DFT results

[SevenNet-l3i5 (machine-learned potential)] K2SeCl4 in I4/mmm, on the lattice of K2TeCl4 (remark: without LO-TO splitting): top zone-centre optical mode = 248 1/cm
[DFT (PBEsol)] Sc2AlN3 in C2/m, +1.5% shear strain between [010] and [100] (remark: without LO-TO splitting): top zone-centre optical mode = 737 1/cm
[DFT (r2SCAN)] Pb4SSe2Te in P2/m, monoclinic, (001)-plane biaxial strain: -1.6% (remark: without LO-TO splitting): top zone-centre optical mode = 167 1/cm
[DFT (r2SCAN)] In2Ga3P2Sb3 in R3m (remark: without LO-TO splitting): top zone-centre optical mode = 344 1/cm